Calculated properties

1. antiparallel HfS2 bilayer at the midpoint of the sliding path from AbC AcB to AbC BaC, biaxially strained by +4%, stacking written from the bottom layer up, anion sites capitalized: rev-vdW-DF2 (remark: not checked against measurements; sensitive to the choice of valence shells) energy relative to AbC AcB stacking 12.93 meV per unit cell, interlayer spacing between the facing atomic planes 3.125 Å
2. antiparallel-stacked bilayer PtSe2 (AbC CbA), biaxially strained by +4%, stacking written from the bottom layer up, anion sites capitalized: rev-vdW-DF2 (remark: not checked against measurements; sensitive to the choice of valence shells) energy relative to AbC AcB stacking 165.76 meV per unit cell, interlayer spacing between the facing atomic planes 3.697 Å
3. antiparallel-stacked bilayer SnSe2 (AbC CbA), biaxially strained by -2%, stacking written from the bottom layer up, anion sites capitalized: rev-vdW-DF2 (remark: not checked against measurements; sensitive to the choice of valence shells) energy relative to AbC AcB stacking 94.01 meV per unit cell, interlayer spacing between the facing atomic planes 3.789 Å
4. antiparallel-stacked bilayer SnS2 (AbC CbA), biaxially strained by +4%, stacking written from the bottom layer up, anion sites capitalized: r2SCAN+rVV10 (remark: not checked against measurements) energy relative to AbC AcB stacking 90.03 meV per unit cell, interlayer spacing between the facing atomic planes 3.830 Å
5. antiparallel-stacked bilayer HfSe2 (AbC CbA), biaxially strained by -4%, stacking written from the bottom layer up, anion sites capitalized: HSE06-D3(BJ) on r2SCAN+rVV10 geometries (remark: not checked against measurements; sensitive to the layer spacing, which this method didn't relax) energy relative to AbC AcB stacking 114.99 meV per unit cell
6. an antiparallel bilayer of PtSe2 on HfS2 with its upper layer shifted 5/12 of the cell's long diagonal from AbC CbA stacking, sites lettered from the bottom, anions in capitals, strained to a common lattice, AbC AcB is at 1/3: r2SCAN+rVV10 (remark: not checked against measurements) energy relative to AbC AcB stacking 10.02 meV per unit cell, interlayer spacing between the facing atomic planes 3.167 Å, electrostatic potential step (vacuum above minus below) -15.8 mV